Crystal, Symmetry, Case, Theory, Remark, DOS within ~0.2 eV of EF [states/eV per atom]
tetragonal TaMoN, P4/nmm, at a pressure of 3 GPa, BEEF-vdW, -, 0.271
monoclinic Fe2Cu4SeS3, Cm, at the lattice parameters of Fe2Pd4SeS3, DFT-HSE06, "doubtful: the run may have ended in a false, metastable or unconverged electronic or spin state", 0.251